Calculated properties

compound, symmetry, case, theory, remark, result, experiment
monoclinic Zr2TiGeO8, Cm, under an applied pressure of 20 GPa, r2SCAN meta-GGA, doubtful, hole eff. mass (directional harmonic avg.) 3.926 mₑ, -
TiMn2 Laves phase, -, -, DFT (PBEsol), -, lattice parameter along the a axis 4.674 Å; lattice constant c 7.715 Å; ρ_calc 7.177 g/cm³; average nearest-neighbor distance 2.441 Å; shortest Ti–neighbor distance in the first coordination shell 2.742 Å; longest center-to-vertex distance in the Ti coordination polyhedron 2.889 Å, "a = 4.826, c = 7.924 Å (MgZn2 type (C14))"